[HSE06] m-HfO₂, substitutional nickel impurity at the hafnium site, M_tot = 2 μ_B at q = 0, M_tot = 1 μ_B at q = -1 (remark: the spin is unsure; the host also self-traps holes; from an extrapolated curve; such barriers missed their lab check, and real ones can be far lower): classical thermal barrier for hole capture from the 1D configuration-coordinate model, starting charge state -1 = 0.01 eV, Marcus barrier for hole capture in charge state -1 = 0.01 eV
[HISS] β-Si₃N₄ (P6₃/m, no. 176), substitutional germanium impurity at the nitrogen site, N sublattice position coordinated by 3 Si atoms, mean separation 1.73 Å, total spin magnetization 1 μB (charge state +2), 0 μB (charge state +1) (remark: one charge is never the lowest (negative U); such barriers missed their lab check, and real ones can be far lower): classical thermal barrier for hole capture from the 1D configuration-coordinate model, starting charge state +1 = 0.02 eV, Marcus barrier for hole capture in charge state +1 = 0.02 eV
[r²SCAN] 4H-SiC (P6₃mc, no. 186), silicon on the carbon site, at the k site of C, total magnetic moment 1 μ_B for q = +1 and 0 μ_B for q = 0 (remark: such barriers missed their lab check, and real ones can be far lower): classical thermal barrier for hole capture from the 1D configuration-coordinate model, starting charge state 0 = 0.03 eV, Marcus barrier for hole capture in charge state 0 = 0.03 eV
[r²SCAN] α-quartz SiO2 (P3221), P on O's site, net spin 1 μB at charge +4 and 0 μB at charge +3, in a metastable form at charge +4 (remark: it has rearranged away from the named sites; one charge is never the lowest (negative U); an unsure charge correction; one vibration describes it poorly; one charge would lose its carrier to a band; such barriers missed their lab check, and real ones can be far lower): classical thermal barrier for hole capture from the 1D configuration-coordinate model, starting charge state +3 = 1.79 eV
[HSE06] α-GaN, substitutional arsenic impurity at the nitrogen site, M_tot = 1 μ_B at q = +1, M_tot = 0 μ_B at q = 0 (remark: such barriers missed their lab check, and real ones can be far lower): classical electron capture barrier at charge +1 from the configuration coordinate diagram = 2.08 eV, classical thermal barrier for hole capture from the 1D configuration-coordinate model, starting charge state 0 = 0.00 eV, Marcus barrier for hole capture in charge state 0 = 0.00 eV